{"formula": "reaction NiCp2* → Ni(cyclo[CCHCHCHCH])(Cp)* + H* on Ni/Si-terminated NiSi(111) precovered with 3.9 I per nm²", "case": "lateral cell area: 1.54 nm²", "xc": "rev-vdW-DF2", "remark": "this method missed its lab check on clean surfaces' barriers", "intrinsic activation energy of the surface step, from the adsorbed reactant [eV]": 1.00, "ETS(covered) − ETS(clean), both relative to the gas phase [eV]": 0.47}
{"formula": "dissociation of adsorbed CO into C* and O* on Si-terminated TaSi2(10-12) precovered with 15.7 Si atoms nm⁻²", "case": "lateral cell area: 1.53 nm²", "xc": "rev-vdW-DF2", "remark": "this method missed its lab check on clean surfaces' barriers; an adsorbed state may be short-lived; the layer has a lower arrangement that the search missed; the saddle has no imaginary mode on a rigid slab; the surface itself rearranges; the layer is metastable", "intrinsic activation energy of the surface step, from the adsorbed reactant [eV]": 0.64}
{"formula": "scission of surface-bound Ir(CH2CHCH2)3 into surface-bound Ir(CH2CHCH2)2 and CH2CHCH2 on Ir(111) predosed with O to 5.0 atoms/nm²", "case": "lateral cell area: 1.61 nm²", "xc": "RPBE//rev-vdW-DF2", "remark": "DFT didn't follow the whole path; the reactant is unbound in this method, so this means little", "intrinsic activation energy of the surface step, from the adsorbed reactant [eV]": 0.39}
{"formula": "reaction Si3H8* → SiH3SiHSiH3* + H* on Si-terminated PtSi(011) (axes b < a < c) precovered with 3.8 CH2CHCH2 per nm²", "case": "lateral cell area: 1.58 nm²", "xc": "rev-vdW-DF2", "remark": "this method missed its lab check on clean surfaces' barriers", "intrinsic activation energy of the surface step, from the adsorbed reactant [eV]": 1.19, "reverse activation energy relative to the separately adsorbed products [eV]": 1.68, "ETS relative to the gas-phase reactant [eV]": 0.71, "ETS(covered) − ETS(clean), both relative to the gas phase [eV]": 1.04}
{"formula": "C2H2* → 2CH* step on Si-terminated Mo3Si(110) + 17.7 Si/nm²", "case": "lateral cell area: 1.35 nm²", "xc": "rev-vdW-DF2", "remark": "this method missed its lab check on clean surfaces' barriers; the surface itself rearranges; the search may have missed a lower arrangement of the layer; the barrier may be too low, as DFT didn't follow the whole path", "intrinsic activation energy of the surface step, from the adsorbed reactant [eV]": 1.46, "ETS relative to the gas-phase reactant [eV]": -0.92, "ETS(covered) − ETS(clean), both relative to the gas phase [eV]": 0.42}
{"formula": "reaction MoHCp(CO)3* → MoCp(CO)3* + H* on Mo(110) precovered with 11.4 O per nm²", "case": "lateral cell area: 1.75 nm²", "xc": "RPBE//rev-vdW-DF2", "remark": "a bond is so stretched that an adsorbate may be little more than its pieces; it may split as it lands; the layer has a lower arrangement that the search missed", "intrinsic activation energy of the surface step, from the adsorbed reactant [eV]": 0.70}
{"formula": "TiF4* → TiF3* + F* on Si-terminated C54-TiSi2(111) with 10.3 Cl/nm² preadsorbed", "case": "lateral cell area: 1.36 nm²", "xc": "r2SCAN+rVV10//rev-vdW-DF2", "remark": "the same calculation in rev-vdW-DF2 missed its lab check on clean surfaces' barriers; the surface itself rearranges; the layer rearranges into a lower form than its reference; counts from the reactant's rearranged layer; the top may be too high, as its layer is in a higher form than the reactant's; may include a further rebuilding of the surface; a lower path, on which other bonds change too, may exist; only an estimate, as no saddle converged", "intrinsic activation energy of the surface step, from the adsorbed reactant [eV]": 2.53}
{"formula": "the reaction Ta((CH3)3CN)(N(CH3)2)3(NH3)* → Ta((CH3)3CN)(HN(CH3)2)(N(CH3)2)2(NH2)* on N-terminated ε-TaN(10-11)", "xc": "r2SCAN+rVV10//rev-vdW-DF2", "remark": "the same calculation in rev-vdW-DF2 missed its lab check; a pose with a barely broken bond is lower; further bonds break past the saddle", "intrinsic activation energy of the surface step, from the adsorbed reactant [eV]": 1.04}
{"formula": "surface step Ti(C6H6)(ads) → Ti(ads) + C6H6(ads) on TiN(100) with mixed N/Ti termination", "xc": "r2SCAN+rVV10//rev-vdW-DF2", "remark": "the same calculation in rev-vdW-DF2 missed its lab check; the top lies below the separated reactants or products", "intrinsic activation energy of the surface step, from the adsorbed reactant [eV]": 1.86}
{"formula": "SiCl2_ads → SiCl_ads + Cl_ads on silicon-terminated Mo5Si3(110)", "xc": "r2SCAN+rVV10//rev-vdW-DF2", "remark": "the same calculation in rev-vdW-DF2 missed its lab check", "intrinsic activation energy of the surface step, from the adsorbed reactant [eV]": 0.87, "ETS relative to the gas-phase reactant [eV]": -2.01}
{"formula": "SiH3CH3* dissociation to SiH2CH3* and H* on the Co/Si-terminated CoSi(100) surface at a preadsorbed PF3 coverage of 4.3 nm⁻²", "case": "lateral cell area: 1.17 nm²", "xc": "rev-vdW-DF2", "remark": "this method missed its lab check on clean surfaces' barriers", "intrinsic activation energy of the surface step, from the adsorbed reactant [eV]": 0.20, "reverse activation energy relative to the separately adsorbed products [eV]": 0.09, "ETS relative to the gas-phase reactant [eV]": -0.92, "ETS(covered) − ETS(clean), both relative to the gas phase [eV]": 0.10}
{"formula": "the reaction Pt(cyclo[CH2CH2CHCHCH2CHCHCH])* → Pt* + cyclo[CH2CH2CHCHCH2CHCHCH]* on Pt(111)", "xc": "optB88-vdW//rev-vdW-DF2", "remark": "the same calculation in rev-vdW-DF2 missed its lab check; the saddle has no imaginary mode on a rigid slab; the barrier may be too low, as DFT didn't follow the whole path; the barrier may be far too high, as the path may not begin at the reactant's lowest pose; DFT didn't follow the whole path", "intrinsic activation energy of the surface step, from the adsorbed reactant [eV]": 1.37}
{"formula": "reaction Ru(PhEt)(chd)* → Ru(PhEt)* + chd* on Ru(10-15) precovered with 1.2 PhEt per nm²", "case": "1.69 nm² cell, PhEt: ethylbenzene, chd: 1,3-cyclohexadiene", "xc": "rev-vdW-DF2", "remark": "this method missed its lab check on clean surfaces' barriers; an adsorbate's ring lies on the surface, and has nearly left its metal; close to its periodic image, so may depend on the cell's size", "intrinsic activation energy of the surface step, from the adsorbed reactant [eV]": 0.49}
{"formula": "loss of one H atom from adsorbed H2O to the Rh(111) surface, leaving OH* and H*, at a CH2CHCH2 precoverage of 3.0 per nm²", "case": "lateral cell area: 1.01 nm²", "xc": "r2SCAN+rVV10//rev-vdW-DF2", "remark": "the same calculation in rev-vdW-DF2 missed its lab check on clean surfaces' barriers; the slab's lower magnetic state isn't used", "intrinsic activation energy of the surface step, from the adsorbed reactant [eV]": 0.67, "reverse activation energy relative to the separately adsorbed products [eV]": 0.98, "ETS relative to the gas-phase reactant [eV]": 0.25}
{"formula": "reaction CCHCHCHC* → CHCHCHC* + C* on Mo/Si-terminated tetragonal MoSi2(110)", "xc": "optB88-vdW//rev-vdW-DF2", "remark": "the same calculation in rev-vdW-DF2 missed its lab check", "intrinsic activation energy of the surface step, from the adsorbed reactant [eV]": 1.12}
{"formula": "reaction Ni(CH2CHCH2)(Cp)* → Ni(CH2CHCH2)* + (Cp)* on Si-terminated NiSi2(111) precovered with 5.2 CH2CHCH2 per nm²", "case": "lateral cell area: 1.15 nm²", "xc": "rev-vdW-DF2", "remark": "this method missed its lab check on clean surfaces' barriers; the surface itself rearranges; the layer rearranges into a lower form than its reference; counts from the reactant's rearranged layer; the top may be too high, as its layer is in a higher form than the reactant's; the search may have missed a lower arrangement of the layer; a lower path may have been missed; only an estimate, as no saddle converged", "intrinsic activation energy of the surface step, from the adsorbed reactant [eV]": 4.26}